First-principles data

MACE-MPA-0 (machine-learned potential) gives the (100) facet of Pd5Ni7 in C2/m, monoclinic (17.5 Å thin film) a surface energy γ of 1.8 J m-2. r2SCAN gives the (100) surface of NbNi2Si2 in I4/mmm (7.2 Å film) a surface energy γ of 2.5 J m-2. PBEsol gives the (001) surface of Fe2IrRh6 in C2/m (6.4 Å film) a surface energy γ of 2.5 J m-2. MS-B86bl predicts that the (110) facet of TiPt2Al in P4/mmm, tetragonal (8.0 Å thin film) (remark: doubtful: it includes the strain energy of another functional's geometry) has a surface energy γ of 1.8 J m-2. HSE06 predicts that the (001) facet of PdNi2Sn4 in C2/m, monoclinic (15.2 Å thin film) (remark: doubtful: it includes the strain energy of another functional's geometry) has a surface energy γ of 1.1 J m-2. MACE-MPA-0 (machine-learned potential) predicts that the (110) facet of Rh5Pd in P4/mmm, tetragonal (3.8 Å thin film) has a surface energy γ of 2.1 J m-2. r2SCAN+SOC gives the (100) facet of Nb4Ru in C2/m, monoclinic (12.9 Å thin film) (remark: doubtful: it includes the strain energy of another functional's geometry) a surface energy γ of 3.0 J m-2. MACE-MPA-0 (machine-learned potential) gives the (110) facet of Co2Pt in I4/mmm, tetragonal (7.4 Å thin film) a surface energy γ of 2.1 J m-2. BEEF-vdW predicts that the (100) facet of Pd2Cu2InSn in I4mm, tetragonal (5.6 Å thin film) (remark: doubtful: it includes the strain energy of another functional's geometry) has a surface energy γ of 0.9 J m-2. r2SCAN+SOC predicts that the (311) facet of BaBi3 in Pm-3m, cubic (6.1 Å thin film) (remark: doubtful: it includes the strain energy of another functional's geometry) has a surface energy γ of 0.4 J m-2. LDA predicts that the (101) facet of t-HfO2 (11.7 Å thin film) (remark: doubtful: it includes the strain energy of another functional's geometry) has a surface energy γ of 1.6 J m-2. PET-OMat-S (machine-learned potential) predicts that the (110) facet of SmRh in Pm-3m, cubic (9.7 Å thin film) has a surface energy γ of 1.0 J m-2.